First-principles data

HSE06 on r2SCAN geometries predicts that an O atom (bonded to 1 In, 1 Ga and 1 Zn; 2.71 Å from the defect) at interstitial H (charge +1; as a hydroxyl; nearest metals Ga at 2.4 Å, In at 2.6 Å, In at 2.8 Å, Zn at 2.9 Å and Ga at 3.1 Å) in amorphous InGaZnO4 (cooled at 270 K/ps) (remark: such values missed their lab check; a learned potential made the glass) has a ¹⁷O C_Q of 6.06 MHz.